DFT results

At the HSE06 level, a complex of the N vacancy and S substituting for N in AlN (aluminum nitride) (charge -1, spin 1/2, about C1 symmetry, nucleus: Al with 2 N at 1.97 to 2.00 Å, 1 S at 2.33 Å and 1 Al at 2.45 Å, 2.81 Å from the atom with the most spin) (remark: the isotropic part lacks core polarization) shows a smallest-magnitude principal component of A(²⁷Al) of -3.47 MHz, a principal ²⁷Al hyperfine coupling of second-largest magnitude of -35.6 MHz and a largest-magnitude principal value of the ²⁷Al hyperfine tensor of -43.1 MHz.